Simulation summary

crystal; symmetry; case; functional; remark; result
gas-phase ligand exchange WOCl4 + HN(CH3)2 → WO(N(CH3)2)Cl3 + HCl; -; -; r2SCAN-D4//ωB97X-D3(BJ); the same calculation in ωB97M-V missed its lab check on activation energies; activation enthalpy at 298 K (from separated reactants, singlet path) 15.9 kJ/mol
tetragonal hafnium orthosilicate (HfSiO4); No. 141; P incorporated on the Si sublattice adjacent to F incorporated on the O sublattice, charge +1, spin 1/2, about Cs symmetry, nucleus: O with 1 P at 1.54 Å and 2 Hf at 2.26 Å, 1.54 Å from the atom with the most spin; HSE; this charge is never the stable one; net p spin on the atom (in its PAW sphere) 0.064 electrons
Ga-doped rutile TiO2 with 1 Ga replacing Ti and 1 interstitial Li per 16 formula units; -; stress-free Cm structure, most stable atomic arrangement found; DD-PBE0 on r2SCAN+rVV10 geometries; "not checked against measurements; the rutile cell can't hold a distortion that may lower it"; calculated band gap 3.2 eV
splitting of RhCl(PF3)2* into RhCl(PF3)* and PF3* on the (111) face of rhodium with preadsorbed oxygen at 10.2 × 10¹⁴ cm⁻²; -; 1.57 nm² of surface per periodic cell; optB88-vdW//rev-vdW-DF2; "the same calculation in rev-vdW-DF2 missed its lab check on clean surfaces' barriers; the barrier may be too high, as the path starts above the reactants' lowest state"; "activation barrier from the adsorbed reactant 1.18 eV; energy of the transition state relative to the gas-phase reactant -1.24 eV; energy of the transition state less that on the clean surface, both relative to the gas 2.03 eV"
cubic zirconium mononitride (ZrN); No. 225; Mn dopant at an Zr lattice site, cation-plane coherent TB on (111),; RPBE on r2SCAN geometries; "not checked against measurements; the reference site may not be converged"; "segregation energy (on the site nearest the fault plane, negative if bound) 0.340 eV; segregation energy (on the lowest site near the fault, negative if bound) -0.008 eV"
aqueous equilibrium [Ce(H2O)9]⁴⁺ + C5H7O2⁻ ⇌ [Ce(C5H7O2)(H2O)6]³⁺ + 3 H2O; -; ligand, in any protonation state: acetylacetonate; PBE0-D3(BJ)/SMD//B3LYP-D4 with 12 explicit outer waters; "the same calculation in ωB97M-V/SMD missed its lab check; the method's mean absolute error on like measurements is 3.3 log units"; log10 of the binding constant at 25 °C 18.6
(100) germanium with a 2×1 dimer reconstruction and every dimer atom singly H-terminated; -; "etch step (*Ge)Ge(OH)3 + HF(g) → *GeH + GeF(OH)3(g) (HF breaking the last Ge-Ge back bond; once the site has reacted with 2 H2O), computational cell spanning 1.28 nm² in the surface plane"; RPBE//r2SCAN+rVV10; not checked against measurements; adsorption energy before reaction (negative if bound) -0.27 eV
slab of GaN with SiO2-covered polar faces; -; "O vacancy (charge +2; 2.7 Å into the amorphous SiO2 from the interface at the N face (000-1) of GaN; nearest its centre are O at 1.7 Å, Si at 1.9 Å and O at 2.4 Å) in a stack"; PBEsol on HSE06 geometries; "atoms' shifts narrowly missed their lab check; one small model of the interface"; "initial-state O 1s binding-energy shift caused by the defect (one atom 1.7 Å from the defect's centre) 1.92 eV; initial-state Si 2p binding-energy shift caused by the defect (one atom 1.9 Å from the defect's centre) 1.62 eV; initial-state O 1s binding-energy shift caused by the defect (one atom 2.4 Å from the defect's centre, the lower in value of 2 sorts there) 1.44 eV; initial-state O 1s binding-energy shift caused by the defect (one atom 2.4 Å from the defect's centre, the higher in value of 2 sorts there) 2.92 eV; initial-state O 1s binding-energy shift caused by the defect (one atom 2.5 Å from the defect's centre, the lower in value of 2 sorts there) 1.21 eV; initial-state O 1s binding-energy shift caused by the defect (one atom 2.5 Å from the defect's centre, the higher in value of 2 sorts there) 1.42 eV"